At the r²SCAN level, a Zn atom (bonded to 4 O at 1.95 to 2.05 Å) (the higher in coupling of 2 such) in amorphous In-Zn oxide (In:Zn = 1:3) (defect-free, quenched sample 4) (remark: such values missed their lab check; a learned potential made the glass) shows a ⁶⁷Zn quadrupole coupling constant (C_Q) of 18.7 MHz and an asymmetry parameter η of the electric field gradient tensor of 0.80. According to HSE06 on r²SCAN geometries, a Zn atom (bonded to 3 O and 1 H; to 4 O without the defect; 1.78 Å from the defect) at an O vacancy holding one H (charge -1; as H on metal; the missing O was bonded to 2 In, 1 Ga and 1 Zn; nearest metals Zn at 1.9 Å, Ga at 2.0 Å, In at 2.6 Å, In at 2.8 Å and Ga at 3.2 Å) in amorphous InGaZnO4 of low density (5.53 g/cm³) (remark: such values missed their lab check; a learned potential made the glass; metals trap two of the electrons, and in HSE06 such forms are almost never as stable as charge +1) has a ⁶⁷Zn quadrupole coupling constant (C_Q) of -24.9 MHz. At the HSE06 on r²SCAN geometries level, a Zn atom (bonded to 4 O at 1.89 to 2.01 Å) in amorphous oxide with a metal composition of In:Ga:Zn = 1:1:4 (melt-quench model no. 1, without defects) (remark: such values missed their lab check; a learned potential made the glass) shows a ⁶⁷Zn quadrupole coupling constant (C_Q) of 13.1 MHz. At the LAK on r²SCAN geometries level, a Zn atom (bonded to 4 O; 2.47 Å from the defect) at interstitial H (charge +1; as a hydroxyl; nearest metals Zn at 2.2 Å, Zn at 2.5 Å, Zn at 2.5 Å, In at 2.7 Å and Zn at 3.1 Å) in amorphous oxide with a metal composition of In:Ga:Zn = 1:1:2 (remark: such values missed their lab check; a learned potential made the glass) shows a ⁶⁷Zn quadrupole coupling constant (C_Q) of -12.9 MHz.